DFT results

Y2CI2 in P-3m1 by r2SCAN+D4 => net spin moment 0.0 Bohr magnetons per atom
LiVO2 in C2/m by r2SCAN+U => atomic volume 9 Å³ per atom
MgAl2S4 (magnesium thioaluminate) in P-42c by r2SCAN => crystallographic density D_x 1.69 g/cm^3, cohesive energy (E_coh) 4.24 eV per atom
La2Ti2O7 (lanthanum dititanate) in Cmc21 by HSE06 => calculated smallest direct gap 4.61 eV [observed: La2Ti2O7 (monoclinic perovskite, P21): band gap = 3.8 eV]
Na6Ni5Mn6O21(O2) in P1 by r2SCAN+U => crystallographic density D_x 4.16 g/cm^3, signed distance to the hull of all other phases (positive above) 37 meV per atom
Mn(OH)Cl in P63mc by r2SCAN+U+rVV10 => calculated bandgap energy 3.6 eV
SrMgSnF6 (strontium magnesium tin fluoride) in Cmc21 by r2SCAN+rVV10 => net spin moment 0.0 Bohr magnetons per atom
Tl2Cd3Se4 (thallium cadmium selenide) in Ibam by r2SCAN+rVV10 => calculated bandgap energy 1.5 eV
Mn3(CO3)2Br2 in P-3 by PBE => maximum magnetic moment on an individual atom 4.19 μ_B, magnetisation μ_0M 0.22 T, FM stabilisation energy against the most favourable competing order -30 meV per magnetic atom
Ni4Cu3Al9 in Pm-3m by r2SCAN => net spin moment 0.0 Bohr magnetons per atom
CsCrCl3 in C2/c by PBE => crystallographic density D_x 3.21 g/cm^3, signed distance to the hull of all other phases (positive above) 56 meV per atom, cohesive energy (E_coh) 3.28 eV per atom
ScTaCo6B4 (scandium tantalum cobalt boride) in P6/mmm by r2SCAN => crystallographic density D_x 8.76 g/cm^3, cohesive energy (E_coh) 5.80 eV per atom, DOS at E_F 0.43 per eV per atom
BiCrO3 in C2/c by r2SCAN+U => net spin moment 0.0 Bohr magnetons per atom [observed: saturation moment per atom = 0.01 μB (in a saturating field, approximate weak net moment of antiferromagnet, below 120 K)]
SrLaMnO4 in I4mm by r2SCAN+U => atomic volume 13 Å³ per atom
orthorhombic bismuth manganite by r2SCAN+U+rVV10 => atomic volume 12 Å³ per atom
K2ZnPdF6 (potassium zinc palladium fluoride) in Fm-3m by r2SCAN => net spin moment 0.0 Bohr magnetons per atom
CsMnF4 (cesium manganese fluoride) in Pbam by r2SCAN => maximum spin polarization of the current over all directions 0.0 %, maximal altermagnetic spin-splitting energy 0.00 eV, mean altermagnetic spin-splitting energy ⟨ΔE⟩ 0.000 eV, stabilization energy of the best altermagnetic state over the best non-altermagnetic state -52.8 meV per magnetic atom
KVMoF6 in Cm by r2SCAN+U => atomic volume 16 Å³ per atom
Tl-1223 (TlBa2Ca2Cu3O9) by r2SCAN => net spin moment 0.0 Bohr magnetons per atom
KTaF6 in R-3 by r2SCAN => atomic volume 15 Å³ per atom
AlSiTe3 in R-3 by r2SCAN+rVV10 => E_form -0.3 eV per atom
Li-Pt-Ga compound LiPtGa2 in Fm-3m by r2SCAN => E_form -0.7 eV per atom
DyCu2Si2 (dysprosium copper silicide) in I4/mmm by r2SCAN => atomic volume 15 Å³ per atom
OH3F in R3m by PBE => E_form -1.3 eV per atom
KNbS3 in Cmc21 by HSE06 => calculated smallest direct gap 1.55 eV, crystallographic density D_x 2.64 g/cm^3
Sc2V3Si4 (scandium vanadium silicide) in P21/c by r2SCAN => net spin moment 0.0 Bohr magnetons per atom
LaVF6 (lanthanum vanadium fluoride) in R-3 by r2SCAN+rVV10 => atomic volume 12 Å³ per atom
LuAuO2 (lutetium gold oxide) in P63/mmc by r2SCAN+rVV10 => calculated smallest direct gap 2.89 eV
AgP2 (silver diphosphide) in P21/c by HSE06 => calculated smallest direct gap 1.36 eV, crystallographic density D_x 4.94 g/cm^3, signed distance to the hull of all other phases (positive above) 0 meV per atom [observed: density = 5.01 g/cm³]
α-CrF4 in P42/mnm by r2SCAN+U+rVV10 => crystallographic density D_x 3.57 g/cm^3, signed distance to the hull of all other phases (positive above) 10 meV per atom [observed: CrF4 (amorphous): density = 2.89 g/cm³]
TlFe(SeO4)2 in P321 by r2SCAN => crystallographic density D_x 4.79 g/cm^3, cohesive energy (E_coh) 3.78 eV per atom
BaAuTeF in P42/ncm by r2SCAN+rVV10 => net spin moment 0.0 Bohr magnetons per atom